DFT results

wurtzite GaN (P6_3mc), pair made of an interstitial Be atom and a Mn substitutional on Ga, charge +2, spin 2, about Cs symmetry, nucleus: Ga with 4 N at 1.94 to 1.98 Å, 3.15 Å from the atom with the most spin, mean of 2 alike by DD-PBE0 on HSE06 geometries → CQ(⁶⁹Ga) 8.68 MHz, N↑ − N↓ in the atom's Voronoi cell 0.003 electrons
monoclinic Ga2O3, Bi substitutional on Ga, charge +1, spin 1/2, on the Ga site with 6 O at a mean 2.00 Å, about Cs symmetry, nucleus: Ga with 6 O at 1.93 to 2.09 Å, 5.52 Å from the atom with the most spin, mean of 2 alike by DD-PBE0 on HSE06 geometries → CQ(⁶⁹Ga) 12.0 MHz, N↑ − N↓ in the atom's Voronoi cell 0.001 electrons